| Crystal | Space group | Theory | K$_{0}$ [GPa] |
|---|---|---|---|
| MoCo$_{5}$Pt$_{6}$ | Immm, no. 71 | EAM (force field) | 235 |
| CdHg$_{4}$SSe$_{4}$ | I$\bar{4}$m2, no. 119 | PET-OMat-S (machine-learned potential) | 43 |
| MgPb$_{2}$I$_{6}$ | C2/m, no. 12 | rVV10 | 17 |
| Y$_{6}$RuSb$_{2}$ | P$\bar{6}$2m, no. 189 | GGA-PBEsol | 68 |